Simulation summary

Q: What does r²SCAN give for CaIn (Pm-3m)?
A: The density is 4.55 g/cm³, the decomposition energy ΔEd (compound minus competing phases) is 7 meV per atom, the cohesive energy Ec is 2.82 eV/atom and the total density of states (TDOS) at EF is 0.43 per eV per atom.

Task: estimate the r²SCAN result for La2Co2O3S2 (I4/mmm).
Answer: density 5.87 g/cm³, decomposition energy ΔEd (compound minus competing phases) 59 meV per atom and cohesive energy Ec 5.77 eV/atom

Task: estimate the r²SCAN result for ScGa (Pm-3m).
Answer: density 5.11 g/cm³, cohesive energy Ec 4.06 eV/atom and total density of states (TDOS) at EF 0.396 per eV per atom

Task: estimate the r²SCAN result for Y3AlN2 (P63/mmc).
Answer: density 4.84 g/cm³, decomposition energy ΔEd (compound minus competing phases) 121 meV per atom, cohesive energy Ec 5.61 eV/atom and total density of states (TDOS) at EF 0.34 per eV per atom

In experiments on Sc2O3 (Ia-3), the cohesive energy is 7.07 eV per atom (heats of formation). In experiments on Sc2O3 (cubic, Ia-3), the density is 3.841 g/cm³ (theoretical density).
Task: estimate the r²SCAN result for Gd2S3-type scandia (Pnma).
Answer: density 4.44 g/cm³, decomposition energy ΔEd (compound minus competing phases) 151 meV per atom and cohesive energy Ec 7.02 eV/atom

Task: estimate the r2SCAN+U result for Cu2CoSiO5 (C2/c).
Answer: density 5.07 g/cm³ and decomposition energy ΔEd (compound minus competing phases) 207 meV per atom

Task: estimate the r2SCAN+rVV10 result for SbHPOCl3F6 (Pnma).
Answer: density 2.85 g/cm³, decomposition energy ΔEd (compound minus competing phases) 100 meV per atom and cohesive energy Ec 3.53 eV/atom

Task: estimate the r²SCAN result for rubidium indium molybdate (P-3m1).
Answer: density 3.83 g/cm³, decomposition energy ΔEd (compound minus competing phases) 7 meV per atom and cohesive energy Ec 5.23 eV/atom

Task: estimate the r2SCAN+U result for AlVO3 (R-3).
Answer: density 4.48 g/cm³ and decomposition energy ΔEd (compound minus competing phases) 24 meV per atom

Q: What does rev-vdW-DF2 give for As2TeSe2 (C2/m)?
A: The density is 5.64 g/cm³ and the decomposition energy ΔEd (compound minus competing phases) is 2 meV per atom.

Q: What does r²SCAN give for La2Cu2Pb (Cmmm)?
A: The density is 8.17 g/cm³, the decomposition energy ΔEd (compound minus competing phases) is 62 meV per atom, the cohesive energy Ec is 4.11 eV/atom and the total density of states (TDOS) at EF is 0.73 per eV per atom.

Task: estimate the r²SCAN result for NdNiO3 (Pnma).
Answer: density 7.56 g/cm³, decomposition energy ΔEd (compound minus competing phases) -68 meV per atom and total density of states (TDOS) at EF 0.11 per eV per atom

Task: estimate the r²SCAN result for Rb2Ba2O3 (C2/m).
Answer: density 4.53 g/cm³, decomposition energy ΔEd (compound minus competing phases) 29 meV per atom and cohesive energy Ec 4.02 eV/atom

Q: What does r²SCAN give for HfTa2AlC2 (P63/mmc)?
A: The density is 11.94 g/cm³, the decomposition energy ΔEd (compound minus competing phases) is 2 meV per atom, the cohesive energy Ec is 7.62 eV/atom and the total density of states (TDOS) at EF is 0.25 per eV per atom.

Task: estimate the r²SCAN result for SrCa(O2)2 (C2/m).
Answer: density 3.81 g/cm³ and cohesive energy Ec 4.63 eV/atom

Q: What does r2SCAN+rVV10 give for Ba3Si2As4 (C2/c)?
A: The density is 4.69 g/cm³, the decomposition energy ΔEd (compound minus competing phases) is -6 meV per atom and the cohesive energy Ec is 4.17 eV/atom.